First-principles data

| Compound | Symmetry | Case | Method | Remark | Result |
|---|---|---|---|---|---|
| Pt₂PdSi₄ | R3̄m | - | LDA | - | electronic density of states near the Fermi level (within about 0.4 eV) 0.323 states/eV per atom |
| MnAl | Pm3̄m | - | WC | - | electronic density of states near the Fermi level (within about 0.4 eV) 1.041 states/eV per atom; spin polarisation near the Fermi level -34.81 % |
| La₄Ag₆CuNi | Fmm2 | - | HSE06 | - | electronic density of states near the Fermi level (within about 0.4 eV) 0.590 states/eV per atom |
| CsCl-type ScPd | - | substitutional Ag on the Pd site (Ag_Pd), 12.5% Ag substitution | PBEsol | doubtful | electronic density of states near the Fermi level (within about 0.4 eV) 0.723 states/eV per atom |
| HfRuGe | Cc | As substituting for Ge (next to 3 Hf and 6 Ru), 1 in 12 | BEEF-vdW | - | electronic density of states near the Fermi level (within about 0.4 eV) 0.374 states/eV per atom |
| NbW₄S₁₀ | Cm | - | r²SCAN+D3(BJ) | - | electronic density of states near the Fermi level (within about 0.4 eV) 0.224 states/eV per atom |
| FePdAl₂ | P4/mmm | substitutional Si on the Al site (Si_Al), 1/16 substitution | r²SCAN | - | electronic density of states near the Fermi level (within about 0.4 eV) 0.255 states/eV per atom |
| TiCo₂Al₂ | I4/mmm | neutral H in an interstitial position (Hᵢ), calculated in a cell of 25 atoms | PBEsol | - | electronic density of states near the Fermi level (within about 0.4 eV) 0.878 states/eV per atom; spin polarisation near the Fermi level -30.49 %; largest on-site spin moment 1.326 Bohr magnetons |
| In3BiTe4 | I4/mmm | - | LDA | - | electronic density of states near the Fermi level (within about 0.4 eV) 0.484 states/eV per atom |
| BaSrPd₂P₂ | P3̄m1 | - | PBEsol | - | electronic density of states near the Fermi level (within about 0.4 eV) 0.562 states/eV per atom |
| Cr3Si-type Mo₃Si | - | substitutional Cd on the Si site (Cd_Si), 25% Cd substitution | r²SCAN | - | electronic density of states near the Fermi level (within about 0.4 eV) 0.462 states/eV per atom |
| Y4AlS3 | Cmmm | neutral Y interstitial, 32-atom cell | LDA | - | electronic density of states near the Fermi level (within about 0.4 eV) 0.442 states/eV per atom |
| BaSi2 | P6/mmm | - | N12 | - | electronic density of states near the Fermi level (within about 0.4 eV) 0.477 states/eV per atom |
| Ti10Ge3Si3 | Amm2 | neutral Si vacancy (site 2 of 2), 32-atom cell | r²SCAN+SOC | - | electronic density of states near the Fermi level (within about 0.4 eV) 0.773 states/eV per atom |
| FePt2Ni5 | Cmmm | neutral Ni vacancy (site 3 of 3), 32-atom cell | PBEsol | - | electronic density of states near the Fermi level (within about 0.4 eV) 1.209 states/eV per atom; spin polarisation near the Fermi level -38.41 %; total magnetic moment per cell 26.31 Bohr magnetons; largest on-site spin moment 2.990 Bohr magnetons |
| Ca₂IrSn₈ | P4/mmm | neutral Sn-site vacancy (V_Sn) (site 2 of 3), calculated in a cell of 33 atoms | PBEsol | - | electronic density of states near the Fermi level (within about 0.4 eV) 0.443 states/eV per atom |
| TaTi₂Sn₂Se₁₀ | P3m1 | substitutional P on the Se site (P_Se) (site 9 of 10), 1/30 substitution | r²SCAN+D3(BJ)-ATM+SOC | - | electronic density of states near the Fermi level (within about 0.4 eV) 0.352 states/eV per atom |
| La₃Zn₂Ga | Cmmm | neutral La-on-Zn antisite (La_Zn), calculated in a cell of 24 atoms | r²SCAN+SOC | - | electronic density of states near the Fermi level (within about 0.4 eV) 0.876 states/eV per atom |
| SrAgIn2 | Cmcm | neutral In vacancy, 32-atom cell | r²SCAN | - | electronic density of states near the Fermi level (within about 0.4 eV) 0.388 states/eV per atom |
| NbMoSSe₃ | Pmm2 | neutral Nb-site vacancy (V_Nb) (next to 6 Se), calculated in a cell of 24 atoms | r²SCAN | doubtful: the cell, or its vacuum, may be too small for this result | electronic density of states near the Fermi level (within about 0.4 eV) 0.376 states/eV per atom |
| Ca₅SbP₂ | Fmmm | - | HSEsol | - | electronic density of states near the Fermi level (within about 0.4 eV) 0.249 states/eV per atom |
| AgSn₂ | I4/mmm | substitutional Pb on the Sn site (Pb_Sn), 1/18 substitution | r²SCAN | - | electronic density of states near the Fermi level (within about 0.4 eV) 0.371 states/eV per atom |
| TiRu2Ni2Al3 | Cm | Mo substituting for Ti, 1 in 4 | rMS-RPBEl | - | electronic density of states near the Fermi level (within about 0.4 eV) 0.517 states/eV per atom |
| SrMgPt₂Zn | I4̄m2 | - | SCAN+rVV10 | - | electronic density of states near the Fermi level (within about 0.4 eV) 0.337 states/eV per atom |